{"compound": "monoclinic Na3Sc(BO3)2", "space_group": "P21/c", "method": "DFT (r2SCAN)", "elastic constant (C11) [GPa]": 195, "elastic constant (C12) [GPa]": 80.5, "elastic constant (C13) [GPa]": 42.2, "elastic constant (C22) [GPa]": 245, "elastic constant (C23) [GPa]": 53.2, "elastic constant (C33) [GPa]": 98.0}
{"compound": "cubic ordered Mg0.75Zn0.25O", "space_group": "P-43m", "method": "hybrid DFT (HSE06)", "calculated least direct gap [eV]": 4.45, "calculated band gap with spin-orbit coupling [eV]": 4.45}